Calculated properties

When zinc at an interstitial site (Zn_i) in lanthanum heptatantalate (space group #188) is calculated with the study of a defect (r²SCAN, against HSE06's band edges), the defect's formation energy in mid-gap, under the growth that favours it is -0.99 eV and the interstitial's formation energy in mid-gap, from its element is -0.99 eV.